With r2SCAN ΔSCF, we obtain for Mg on Si's site next to P on Si's site in β-Si3N4 [P63/m] (charge -1, atom: P with 4 N at 1.57 to 1.68 Å, part of the defect) (remark: such values missed their lab check, which had only other elements) a P 2p core-level shift with respect to P_Si in the +1 charge state of -1.42 eV, an initial-state P 2p binding-energy shift with respect to the P_Si defect with charge +1 of -1.45 eV and a final-state contribution to the P 2p core-level shift relative to P on the Si site in charge state +1 of 0.03 eV.